Calculated properties

We ran r²SCAN on the (010) surface of TaNbO5 in P21/m (7.7 Å film) and found that its E_surf is 0.75 J/m2. We ran HSE06 on the (010) surface of Yb2OS2 in P21/c (13.4 Å film) (remark: doubtful: it includes the strain energy of another functional's geometry) and found that its E_surf is 1.18 J/m2. When KNaLa2Sn4O12 in I4/mmm is calculated with r²SCAN (remark: doubtful: the cell and its end members may not have kept one structure), the mixing energy relative to KLaSn2O6 and NaLaSn2O6 in the P4/mmm structure is 0.375 meV atom⁻¹. When a Ni-on-Al substitution in titanium aluminum carbide 312 MAX phase (1 in 8) is calculated with HSE06, the substitution energy is 1.68 eV. When Te substituting for P (site 4 of 6) in Ga7P6As in Cm (1 in 12) is calculated with r²SCAN+rVV10+SOC (remark: doubtful: it includes the strain energy of another functional's geometry), the substitution energy is 1.70 eV. We ran r²SCAN on a F-on-O substitution in potassium iridium oxide K4IrO4 in C2/m (1 in 16) and found that its largest atomic spin magnetic moment is 1.359 μ_B. When the (11-20) surface plane of BaSrMgPd intermetallic in R3m (6.9 Å film) is calculated with AM05, the N(E) within ~0.2 eV of EF is 0.584 states/eV per atom. We ran r²SCAN on the (11-20) surface plane of BaMg2Ag4Zn intermetallic in R-3m (9.2 Å film) and found that its mean nearest-neighbor separation is 2.791 Å, its slab thickness between the outermost nuclei is 7.433 Å and its shortest interatomic contact is 2.565 Å.